According to SOGGA11, Al4 Bi1 P3 [I-42m] (remark: doubtful) has an ε_s of 14.
According to GAM, Cd1 Mg3 Pb1 Se1 Te4 [Cm] has an ε_s of 10.
According to N12, Li4UO5 [I4/m] (+1.5% biaxial strain in the (001) plane) has an ε_s of 17.
According to DFT (PBEsol), B3P2As [Pmm2] (at 4 GPa) (remark: doubtful) has an ε_s of 10.